Simulation summary

Formula  Symmetry  Method  Remark  Bulk modulus [GPa]  experiment
ZnAl2SnO6  R3  rigid-ion Morse (force field)  -  205  -
Hf2SnN  R-3m  PET-MAD-S 1.6 (machine-learned potential)  -  134  -
CaPdBr5  C2/c  PBEsol  -  19  -
TiIr2Cu  P4/mmm  PET-OMAD-S (machine-learned potential)  -  239  -
W3Pd  Pm-3n  PET-OMat-S (machine-learned potential)  -  259  -
Ti3TaN2  Imm2  PBEsol  -  212  -
Zr4CuGaC2  P-6m2  SevenNet-0 (machine-learned potential)  -  125  -
ordered MgMnSe0.5Te1.5  P-4m2  PET-OMat-S (machine-learned potential)  not the ground state  39  -
NaAuPbSe2  P2/c  PBEsol  -  29  -
Sc4La3BiO12  P1  MACE-MPA-0 (machine-learned potential)  -  120  -
Y3CuZn2Al3  P-62m  PBEsol  -  84  -
ReMn2Ga  Fm-3m  MACE-MPA-0 (machine-learned potential)  -  214  -
ordered AgHgPSe1.5S2.5  P1  PBEsol  -  36  -
CrCu2ScN  P4/mmm  PET-OMat-S (machine-learned potential)  -  122  -
Zr2TaSiC4  P3m1  HSE06  -  173  -
Mo  Im-3m  r²SCAN  -  273  bulk modulus 273 GPa (bcc)
InAlBSb3  P3m1  HSE06  -  58  -
Ca6ZrO8  Fm-3m  PBEsol  -  107  -
Y2IrGa3  Cm  PET-OMAD-S (machine-learned potential)  -  95  -
VPd  Pmma  PET-OMAD-S (machine-learned potential)  -  212  -
Ca2Zr2PbGeO10  P1  PBEsol  -  111  -
ordered K0.5Na2.5H2F  Cmmm  PBEsol  -  29  -
Sc2TiGeN  P4/mmm  PET-OMat-S (machine-learned potential)  -  121  -
Cu2CdTiSTe3  Cm  SevenNet-0 (machine-learned potential)  -  44  -
Cs2K2ZnAs2  R-3m  SOGGA  -  14  -
Sr2In2O2Te3  C2/m  PBEsol  -  40  -
AgCuZnSiSe4  I-4  HSE03+SOC  -  60  -
Pd3In  P6_3/mmc  PBEsol  -  172  -
Cs2OsZnC6N6  Fm-3m  MACE-MPA-0 (machine-learned potential)  -  60  -
CuInSb  P3m1  PBEsol  -  57  -
Zn6Te5S  Cm  HSE06+D3(BJ)  -  32  -
Sr2PdCuN  P4/mmm  HSE06  -  64  -